HISS gives the (001) surface of FeCo4Ni4 (I4/mmm) (6.9 Å film) (remark: doubtful: the run may have ended in a false, metastable or unconverged electronic or spin state) a total magnetic moment per atom of 1.61 μB per atom.